Calculated properties

LiSbSe2 [Pmmm] was studied in optB88-vdW (remark: doubtful: it includes the strain energy of another functional's geometry), where its total energy with respect to the I41/amd-ordered phase equals 47.83 meV atom⁻¹.